MgMnV(PO4)2F2 [P-1] / r2SCAN / formation energy: -2.67 eV/atom
Ba0.5Sr0.5MoO4 [I4_1/a], statistically disordered mixed crystal / r2SCAN / formation energy: -2.76 eV/atom
orthorhombic V5W3 [Cmmm] / r2SCAN / formation energy: -0.05 eV/atom
monoclinic VO3 [C2/m] / r2SCAN+rVV10 / formation energy: -2.15 eV/atom
Lu2Ti0.5Sn1.5O7 [Fd-3m], statistically disordered mixed crystal / r2SCAN / formation energy: -2.99 eV/atom
LaCuGa3 [I4mm] / r2SCAN / formation energy: -0.61 eV/atom
KLiTe [P4/nmm] / r2SCAN+rVV10 / formation energy: -1.26 eV/atom
orthorhombic CsU2O6 [Imma] / r2SCAN+U / formation energy: -3.19 eV/atom [experiment: Cs2U4O12 (phase not stated): formation enthalpy -5571.8 kJ/mol (298.15 K)]